Cs2BaI4 (Cc)
functional: HSE06
computed least direct gap: 4.77 eV

RhTeI (C2/m, monoclinic)
functional: HSE06
computed least direct gap: 1.31 eV